First-principles data

r2SCAN+rVV10 gives the band of the symmetric C-H stretch of CH3 bonded to In (2 modes per cell) at the reacting site after the step Hf-O-H* + InMe3 → Hf-O-InMe2* + CH4 (earlier: HfCl4 binds at O-H and loses Cl as HCl, then H2O replaces the grafted group's Cl with OH, releasing HCl (three times)) on (101) surface of α-cristobalite SiO$_{2}$ with 4.9 Q³ silanols/nm² (1.6 nm² cell) (remark: such values missed their lab check in r2SCAN+rVV10; the product may have lower forms) an intensity-weighted band centre (harmonic) of 3029 1/cm, an anharmonic wavenumber estimated from a Morse potential of 2901 1/cm and a harmonic frequency ω of the deuterated analog (D for H) of 2170 1/cm.